Computed values

monoclinic HfO2, S_{O}, O sublattice position coordinated by 3 Hf atoms, mean separation 2.08 Å, total spin magnetization 0 μB (charge state +6), 1 μB (charge state +5), metastable state of the +5 defect
functional: r²SCAN
remark: it has rearranged away from the named sites; the same atoms are lower as another defect; one charge is never the lowest (negative U); an unsure charge correction
generalised configuration coordinate offset ΔQ between the +6 and +5 charge states: 4.09 amu^½ Å
largest atomic displacement between the +6 and +5 charge states: 0.45 Å

β-Si3N4 [P63/m], C on N's site, on the N site with 3 Si neighbours at a mean 1.73 Å, net spin 0 μB at charge +1 and 1 μB at charge 0
functional: r²SCAN
generalised configuration coordinate offset ΔQ between the +1 and 0 charge states: 3.31 amu^½ Å
largest atomic displacement between the +1 and 0 charge states: 0.60 Å